Computed values

reaction H2* → 2 H* on Al/Sc-terminated Al3Sc(111) precovered with 16.4 Al per nm², surface cell area 1.16 nm²; r²SCAN+rVV10//rev-vdW-DF2 (remark: not checked against measurements; the surface itself rearranges); reaction energy (each species adsorbed separately) -0.39 eV